Formula; Space group; Case; Functional; DOS near EF (about ±0.4 eV) [states/eV per atom]
AlB2-type TiB2; P6/mmm; F substituting for B, 1 in 16; OFR2; 0.233